{"compound": "Sc4CSn2", "space_group": "No. 139", "system": "substitutional Si impurity at the C site (Si_C), sublattice concentration 1/5", "method": "SevenNet-0 (machine-learned potential)", "substitution energy E_sub [eV]": 2.19}
{"compound": "2H-WS2", "space_group": "No. 194", "system": "substitutional Si impurity at the W site (Si_W), sublattice concentration 1/8", "method": "MACE-MPA-0+D3(BJ) (machine-learned potential)", "substitution energy E_sub [eV]": 2.87}
{"compound": "Pd2AuSi4", "space_group": "R-3m", "system": "Ge substituting for Si (7-fold site), 1 in 28", "method": "r2SCAN", "substitution energy E_sub [eV]": 0.27}
{"compound": "Cu2Ti3CrS8", "space_group": "No. 166", "system": "substitutional N impurity at the S site (N_S) (next to 1 Cu and 3 Ti), sublattice concentration 1/16", "method": "r2SCAN", "remark": "not the ground state", "substitution energy E_sub [eV]": 0.83}
{"compound": "Ta3Ir5", "space_group": "Cmmm", "system": "Ag substituting for Ir (site 1 of 3), 1 in 20", "method": "r2SCAN", "substitution energy E_sub [eV]": 1.99}
{"compound": "Rb2MgCdF6", "space_group": "No. 123", "system": "substitutional Br impurity at the F site (Br_F) (next to 2 Cd), sublattice concentration 1/18", "method": "mBEEF", "remark": "doubtful: it includes the strain energy of another functional's geometry", "substitution energy E_sub [eV]": 3.40}
{"compound": "Ga6AlP3As4", "space_group": "No. 8", "system": "substitutional Ti impurity at the Ga site (Ti_Ga) (site 3 of 6), sublattice concentration 1/18", "method": "HSE06", "remark": "doubtful: it includes the strain energy of another functional's geometry", "substitution energy E_sub [eV]": 0.46}
{"compound": "stannite Cu2HgGeTe4", "space_group": "No. 121", "system": "substitutional Tl impurity at the Hg site (Tl_Hg), sublattice concentration 1/4", "method": "r2SCAN+rVV10", "substitution energy E_sub [eV]": 0.36}